[DFT (r2SCAN)] Sc3Pd2Al4 (P-6), on the lattice of Sc3Pd2In4: calculated band gap = 0.0 eV
[DFT (r2SCAN)] Cu2B2SSe3 (P1): calculated band gap = 1.7 eV
[r2SCAN+rVV10] Fe3As2O8 (P-1), (001)-plane biaxial strain: +2%, cell clamped out of plane: calculated band gap = 0.4 eV
[DSH] Rb2MgMnF6 (P4/mmm), (001)-plane biaxial strain: +1% (remark: not the ground state): largest local spin magnetic moment μ_spin = 4.724 μ_B